Computed values

DFT (PBEsol) run on Ni3Pt in P63/mmc finished: phonon contribution to the resistivity at T = 300 K along the best-conducting axis = 3.68 μΩ cm, mean spin polarisation of the phonon-limited current = 88 %, magnitude of the mean phonon-limited current spin polarization = 88 %, maximum current spin polarization in any direction (electron–phonon scattering only) = 91 %